According to r²SCAN+rVV10, trigonal Ge2Sb2Te5 (0001) grown on trigonal CaMg2N2 (0001) has a work of separation of 0.50 J/m², a shortest distance across of 3.03 Å and an interface dipole of 0.82 eV.

According to r²SCAN+rVV10, trigonal PtS2 (0001) grown on cubic LiI (100) has a work of separation of 0.22 J/m², a shortest distance across of 3.63 Å and an interface dipole of 0.31 eV.

According to r²SCAN+rVV10, orthorhombic P (010) grown on monoclinic HgCdO2 (11-1) has a work of separation of 0.64 J/m², a shortest distance across of 1.51 Å and an interface dipole of -0.47 eV.

At the r²SCAN+rVV10 level, F-43m SiGe(110) on P21/c NdS2(100) shows a work of separation of 1.01 J/m², a shortest distance across of 2.28 Å and an interface dipole of 0.04 eV.

According to r²SCAN+rVV10, tetragonal MnPt (110) grown on cubic LuPd (111) has a work of separation of 3.13 J/m², a shortest distance across of 2.56 Å and a contact potential of 0.55 eV.

At the r²SCAN+rVV10 level, W(110) on PbWO4(101) (scheelite structure) (remark: this method failed a lab check: a work of adhesion's change between two substrates) shows a work of separation of 0.95 J/m², a work of adhesion (at most twice the metal's surface energy) of 0.95 J/m² and a contact angle of 139 degrees.

According to r²SCAN+rVV10, trigonal HfTe2 (0001) grown on tetragonal TeO2 (110) (remark: this method failed a lab check: work of separation) has a work of separation of 0.21 J/m².

At the r²SCAN+rVV10 level, CuAu(101) on Mo-ended MoB2(0001) (rhombohedral MoB2 structure) shows a work of separation of 3.52 J/m², a contact angle of 0 degrees and a spacing of 2.25 Å.